First-principles data

We ran r2SCANh on rhombohedral BeLiB₃N₄ (space group R3m) and found that its net magnetization is 0.00 μB per atom. We ran r2SCAN on cubic BaSi₂ and found that its net magnetization is 0.00 μB per atom. We ran PBE on UGa2 (space group P6/mmm) and found that its net magnetization is 0.00 μB per atom. Experimentally, UGa2 (P6/mmm) has a saturation moment per atom of 0.903 μB (AlB2 type, single crystal, 4.2 K). When tetragonal CuBa₂NaO₄ (space group I4/mmm) is calculated with PBE, the net magnetization is 0.00 μB per atom. When YBi2O3Cl3 (space group P21/m) is calculated with r2SCAN+rVV10, the net magnetization is 0.00 μB per atom. When monoclinic CuBr₂ (space group P2₁/c) is calculated with r2SCAN+D4, the net magnetization is 0.00 μB per atom. We ran r2SCAN+rVV10 on ZnTe (space group Cmcm) and found that its net magnetization is 0.00 μB per atom. When orthorhombic RbH₃S₂ (space group Cmc2₁) is calculated with r2SCAN+D3, the net magnetization is 0.00 μB per atom. When tetragonal CsOH·2H₂O (space group P4mm) is calculated with r2SCAN, the net magnetization is 0.00 μB per atom. When monoclinic Ti₂O₂F (space group C2/c) is calculated with r2SCAN, the net magnetization is 0.00 μB per atom. We ran r2SCAN+rVV10 on Ag2GeBr6 (space group R-3) and found that its net magnetization is 0.00 μB per atom. When monoclinic CoHgK₂O₄ (space group C2) is calculated with r2SCAN+U, the net magnetization is 0.00 μB per atom.